Computed values

Crystal	Symmetry	System	Theory	Remark	Result
N-doped amorphous Ga-Zn-O (one N_O, Ga:Zn = 1:5)	-	fourfold oxygen site, Zn–O bonds of 1.85, 1.94, 2.02 and 2.44 Å before substitution, ε_F at the CBM, ½N2 and ½O2 as references	DD-PBE0	a learned potential made the glass; not checked against measurements, and a related check on crystals missed; one site in one model; includes a lasting rearrangement of the glass	energy required to form the defect in charge state -1 2.87 eV
substrate-free HfO2 film 8 cation layers thick, cut parallel to the (100) plane of the tetragonal P42/nmc crystal	-	Miller indices referred to a 3.6 × 3.6 × 5.2 Å cell, 3 NH3 adsorbed per 37 Å² surface cell on each side	r2SCAN+rVV10	not checked against measurements	surface energy σ (mean of both faces, relative to the crystal and free NH3 at 0 K) 0.4 J/m²; relative energy ΔE taking the bulk m-phase (P21/c) and isolated NH3 at 0 K as zero 229.0 meV per cation; E(parent bulk) − E(monoclinic P21/c bulk) 127.8 meV per cation
α-gallium(III) nitride	-	defect pair of a Si-for-Ga substitution and a N vacancy defect, net magnetization 1 μB (q = +3), 0 μB (q = +2), metastable geometry for q = +2	DD-r2SCAN	one charge is never the lowest (negative U); the pair isn't bound at some charges; such values missed their lab check	PL FWHM (0 K, electron capture, initial charge +3) 0.42 eV
amorphous SiO2 film surface with an areal OH density of 4.1/nm²	-	reaction [C4H9O3P]H* + RuO4 → [C4H9O3P]ORuO2(OH)* at a full inhibitor layer of butylphosphonic acid (bound by BuPO3H2 + OH* → PC4H10O3* + H2O; 3.4 per nm²), 1.45 nm² periodic slab, gas held at 10 Pa	transition-state theory on r2SCAN+rVV10	not checked against measurements; one patch of a glass that a learned potential made; the slab has a lower form; with estimated vibrations	log10 of the net turnover frequency in s⁻¹ at 150 °C, neglecting competing reactions -5.7; log10 of the net turnover frequency in s⁻¹ at 250 °C, neglecting competing reactions -4.4; log10 of the net turnover frequency in s⁻¹ at 350 °C, neglecting competing reactions -3.6
cyclo[CH2CH2CH2CH2CHCH] adsorbed on Ru(10-15)	-	-	optB88-vdW//rev-vdW-DF2	the same calculation in rev-vdW-DF2 missed its lab check on binding energies	ΔG_ads (harmonic approximation, 200 °C, 10 Pa) -0.64 eV; ΔG_ads (harmonic approximation, 300 °C, 10 Pa) -0.37 eV; ΔG_ads (harmonic approximation, 400 °C, 10 Pa) -0.12 eV
amorphous In-Ga-Zn oxide (In:Ga:Zn = 5:1:6)	-	Zn atom (bonded to 4 O; 3.47 Å from the defect) at an O vacancy (charge 0; the missing O was bonded to 1 In, 1 Ga and 2 Zn; nearest metals Ga at 1.5 Å, In at 2.0 Å, Zn at 2.1 Å, Zn at 2.8 Å and Zn at 2.9 Å)	HSE06 on r2SCAN geometries	such values missed their lab check; a learned potential made the glass	electric quadrupole interaction constant C_Q(⁶⁷Zn) -16.6 MHz
reaction Mo(Cp)* → Mo* + (Cp)* on Mo(110) precovered with 10.7 O per nm²	-	1.12 nm² of surface per periodic cell	rev-vdW-DF2	this method puts whole depositions too far uphill; the layer rearranges into a higher form than its reference, and a lower one may exist; the layer has a lower arrangement that the search missed	reaction energy relative to isolated adsorbed species, without coadsorbate interactions 1.06 eV
non-crystalline InGaZnO4 formed by cooling at 3 kelvin per picosecond	-	O atom (neighbours Ga at 1.88 Å (which has 5 O), Zn at 1.96 Å (4 O), Zn at 2.02 Å (4 O), In at 2.23 Å (6 O)), defect-free, melt-quenched sample 1, broadened by 1 eV, energy scale aligned to the experimental peak of ZnO	r2SCAN with a full core hole	such values missed their lab check; a learned potential made the glass	oxygen K-edge XAS onset (0.25 Mb cross-section threshold) 532.91 eV; O K-edge XAS intensity-weighted average energy (IWAE, 528–548 eV) 538.55 eV; O K-edge XAS peak position (1st of 3 peaks) 534.7 eV; photon energy of O K-edge absorption peak 2 of 3 537.8 eV; O K-edge XANES peak position (peak 3 of 3) 545.9 eV
O1-cobalt dioxide	-	-	r2SCAN+rVV10//rev-vdW-DF2	not checked against measurements; has imaginary modes; open d shells are described poorly without a U	G_f at 200 °C vs. solid Co and O2 gas at 1 bar (harmonic) -0.750 eV per atom; G_f at 300 °C vs. solid Co and O2 gas at 1 bar (harmonic) -0.688 eV per atom; G_f at 400 °C vs. solid Co and O2 gas at 1 bar (harmonic) -0.626 eV per atom
tungsten	Im-3m	Sc substituting for W at the (112) coherent twin boundary	RPBE on r2SCAN geometries	not checked against measurements	segregation energy at the site closest to the fault plane (negative = bound) -0.009 eV
Cu (111), bare	-	reaction HfCp2Cl2 → Hf(C5H5)2Cl* + Cl* (HfCp2Cl2 = dichlorobis(cyclopentadienyl)hafnium) at a full inhibitor layer of butanethiol (bound by BuSH → C4H9S* + ½ H2; 6.1 per nm²), less one molecule per cell,, 1.48 nm² periodic slab, gas held at 10 Pa	transition-state theory on r2SCAN+rVV10	not checked against measurements; a surface atom is drawn up, over an unknown barrier; an unconfirmed saddle; its electronic state is in doubt; the inhibitors move aside, over an unknown barrier; with estimated vibrations	Arrhenius activation energy of the surface reaction starting from the adsorbed state at 250 °C 2.46 eV; log₁₀ of the Arrhenius prefactor for the surface reaction starting from the adsorbed state, in s⁻¹, at 250 °C 12.6; common logarithm of the forward reaction rate coefficient (per second, from the adsorbed state) at 250 °C -11.1; log10(r_fwd / s⁻¹) per site at 250 °C, reverse reaction neglected -19.7
non-crystalline In–Ga–Zn oxide with [In]:[Ga]:[Zn] = 3:2:1	-	O atom (bonded to 1 In, 1 Ga and 1 Zn; 3.21 Å from the defect) at an O vacancy holding one H (charge -1; as H on metal; the missing O was bonded to 2 In and 1 Zn; nearest metals In at 2.0 Å, Zn at 2.3 Å, In at 2.5 Å, Ga at 2.8 Å and Ga at 3.4 Å)	r2SCAN	such values missed their lab check; a learned potential made the glass; it may ionize in a larger cell; metals trap two of the electrons, and in HSE06 such forms are almost never as stable as charge +1	NQCC C_Q for ¹⁷O -5.31 MHz; EFG asymmetry parameter η 0.77